{"compound": "Ir4Pd4GeSi7", "space_group": "Pm", "method": "SCAN", "mean density of states in a window of roughly ±0.4 eV centred on E_F [states/eV per atom]": 0.215}
{"compound": "Sn3Ag12Sb", "space_group": "#25", "method": "LDA", "remark": "doubtful", "mean density of states in a window of roughly ±0.4 eV centred on E_F [states/eV per atom]": 0.259}
{"compound": "Nb2W2As3P5", "space_group": "Cm", "system": "+1% uniaxial strain along [010]", "method": "PBEsol", "remark": "doubtful: the average over energy may be far from the value at the Fermi level itself, and can even change the other way", "mean density of states in a window of roughly ±0.4 eV centred on E_F [states/eV per atom]": 0.296}
{"compound": "NbZrN2", "space_group": "#59", "method": "PBEsol", "mean density of states in a window of roughly ±0.4 eV centred on E_F [states/eV per atom]": 0.346, "energy relative to the ordered Pmma structure [meV/atom]": -35.72}
{"compound": "Ge3Bi2Te6", "space_group": "#160", "method": "r2SCAN+rVV10", "mean density of states in a window of roughly ±0.4 eV centred on E_F [states/eV per atom]": 0.252}
{"compound": "In2Al7Ni6", "space_group": "#146", "system": "+1.2% uniaxial strain along [1-100]", "method": "RPBE", "mean density of states in a window of roughly ±0.4 eV centred on E_F [states/eV per atom]": 0.303}
{"compound": "hexagonal Mg2Ni", "space_group": "P6222", "system": "+0.5% biaxial strain in the (11-20) plane", "method": "PBEsol", "mean density of states in a window of roughly ±0.4 eV centred on E_F [states/eV per atom]": 0.500, "energy relative to the unstrained structure [meV/atom]": 0.360, "mean in-plane stress (negative in compression) [GPa]": 0.709}
{"compound": "PtTi3Si4", "space_group": "#11", "method": "PBE", "mean density of states in a window of roughly ±0.4 eV centred on E_F [states/eV per atom]": 0.520}
{"compound": "Co3Fe13", "space_group": "#123", "method": "PBE", "mean density of states in a window of roughly ±0.4 eV centred on E_F [states/eV per atom]": 0.709, "degree of spin polarisation around E_F [%]": 0.83, "maximum spin magnetic moment on a single atom [μB]": 2.531}
{"compound": "Bi2Se", "space_group": "#164", "system": "+1.2% uniaxial strain along [11-20]", "method": "PBE+D3(BJ)", "remark": "doubtful", "mean density of states in a window of roughly ±0.4 eV centred on E_F [states/eV per atom]": 0.446, "energy relative to the unstrained structure [meV/atom]": 0.638}
{"compound": "PbSiGe2", "space_group": "#156", "method": "LAK", "mean density of states in a window of roughly ±0.4 eV centred on E_F [states/eV per atom]": 0.113}
{"compound": "W4K3O12", "space_group": "#229", "method": "r²SCAN", "mean density of states in a window of roughly ±0.4 eV centred on E_F [states/eV per atom]": 0.176}
{"compound": "Al5Cu5Ru2", "space_group": "#146", "system": "-1% biaxial strain in the (0001) plane", "method": "AM05", "mean density of states in a window of roughly ±0.4 eV centred on E_F [states/eV per atom]": 0.436}
{"compound": "In3Na5O4", "space_group": "P2", "method": "r²SCAN", "mean density of states in a window of roughly ±0.4 eV centred on E_F [states/eV per atom]": 0.112}
{"compound": "Zr5SiSn3", "space_group": "#193", "method": "r²SCAN", "mean density of states in a window of roughly ±0.4 eV centred on E_F [states/eV per atom]": 0.553}
{"compound": "WNb2CN2", "space_group": "#38", "method": "LDA", "mean density of states in a window of roughly ±0.4 eV centred on E_F [states/eV per atom]": 0.135}
{"compound": "ordered Sn0.25Si0.25Ge0.5", "space_group": "#8", "system": "Cm order with 44% unlike pairs", "method": "PBE", "mean density of states in a window of roughly ±0.4 eV centred on E_F [states/eV per atom]": 0.082, "energy measured from that of the Cm ordering with an unlike-pair fraction of 61% [meV/atom]": 17.51}
{"compound": "ZrW2HfSi4", "space_group": "#6", "method": "LDA", "mean density of states in a window of roughly ±0.4 eV centred on E_F [states/eV per atom]": 0.508}
{"compound": "CdCoO2", "space_group": "Pmc21", "system": "spins alternating (100) planes", "method": "PBE", "mean density of states in a window of roughly ±0.4 eV centred on E_F [states/eV per atom]": 0.333, "maximum spin magnetic moment on a single atom [μB]": 2.422}
{"compound": "ZrFe6Si6", "space_group": "Cmmm", "method": "PBE", "remark": "doubtful", "mean density of states in a window of roughly ±0.4 eV centred on E_F [states/eV per atom]": 0.801, "maximum spin magnetic moment on a single atom [μB]": 1.394}
{"compound": "Cd8Se7Te", "space_group": "C2/m", "method": "r²SCAN", "mean density of states in a window of roughly ±0.4 eV centred on E_F [states/eV per atom]": 0.255}
{"compound": "AlSc4InSb6", "space_group": "#8", "system": "on the lattice of InGa4AlSb6", "method": "PBE", "mean density of states in a window of roughly ±0.4 eV centred on E_F [states/eV per atom]": 0.502}
{"compound": "Al2NbTi3C2", "space_group": "#164", "system": "P-3m1 order with 0% unlike pairs", "method": "LDA", "mean density of states in a window of roughly ±0.4 eV centred on E_F [states/eV per atom]": 0.360, "energy relative to the ordered P3m1 structure [meV/atom]": 12.03}
{"compound": "Mn2IrCu", "space_group": "C2/m", "system": "on the lattice of Mn2IrPd", "method": "PBEsol", "remark": "doubtful: the average over energy may be far from the value at the Fermi level itself, and can even change the other way", "mean density of states in a window of roughly ±0.4 eV centred on E_F [states/eV per atom]": 0.999}
{"compound": "Pb2SnSb2Te6", "space_group": "#160", "method": "rev-vdW-DF2", "mean density of states in a window of roughly ±0.4 eV centred on E_F [states/eV per atom]": 0.238}
{"compound": "MnS2", "space_group": "Pnma", "method": "PBEsol", "mean density of states in a window of roughly ±0.4 eV centred on E_F [states/eV per atom]": 0.479, "maximum spin magnetic moment on a single atom [μB]": 2.184, "experimental value": "MnS2 (Pa-3): ordered moment 5 μB (for Mn, 4.2 K)"}
{"compound": "InCuSiO4", "space_group": "#24", "method": "PBEsol", "mean density of states in a window of roughly ±0.4 eV centred on E_F [states/eV per atom]": 0.531}
{"compound": "Ga8TaTi4Sc", "space_group": "#12", "system": "-3% uniaxial strain along [001]", "method": "PBE", "mean density of states in a window of roughly ±0.4 eV centred on E_F [states/eV per atom]": 0.667, "energy relative to the unstrained structure [meV/atom]": 7.652, "uniaxial stress (tension positive) [GPa]": -4.810}
{"compound": "Co11Rh", "space_group": "#25", "system": "+3% biaxial strain in the (100) plane", "method": "PBEsol", "mean density of states in a window of roughly ±0.4 eV centred on E_F [states/eV per atom]": 1.087, "degree of spin polarisation around E_F [%]": -48.03, "maximum spin magnetic moment on a single atom [μB]": 1.693, "energy relative to the unstrained structure [meV/atom]": 24.71, "mean in-plane stress (negative in compression) [GPa]": 12.21}
{"compound": "CrTa2C2", "space_group": "#166", "system": "spins alternating (0001) planes", "method": "LDA", "mean density of states in a window of roughly ±0.4 eV centred on E_F [states/eV per atom]": 0.588, "maximum spin magnetic moment on a single atom [μB]": 1.293}
{"compound": "Mo3NbS8", "space_group": "#44", "system": "+1.6% biaxial strain in the (010) plane", "method": "GFN1-xTB (tight binding)", "mean density of states in a window of roughly ±0.4 eV centred on E_F [states/eV per atom]": 0.323, "energy relative to the unstrained structure [meV/atom]": 5.021, "mean in-plane stress (negative in compression) [GPa]": 2.634}
{"compound": "InAu3O2", "space_group": "Pmma", "system": "+0.75% uniaxial strain along [001]", "method": "rev-vdW-DF2", "mean density of states in a window of roughly ±0.4 eV centred on E_F [states/eV per atom]": 0.193}